Calculated properties

Q: What does r2SCAN give for an O atom (bonded to 1 In, 1 Ga and 1 Zn; 3.08 Å from the defect) at interstitial H (charge +1; as a hydroxyl; nearest metals Ga at 2.4 Å, In at 2.7 Å, Ga at 2.8 Å, Zn at 2.9 Å and Ga at 2.9 Å) in low-density amorphous InGaZnO4 (5.53 g/cm³) (remark: not checked against measurements; a learned potential made the glass; without the cell's charged background, about 0.2 eV higher per unit of positive charge; with the core hole its sign may differ)?
A: The initial-state chemical shift of the O 1s binding energy from its mean in the defect-free film is -0.17 eV and the O 1s binding energy shift in the initial-state approximation, relative to the same atom without the defect is 0.32 eV.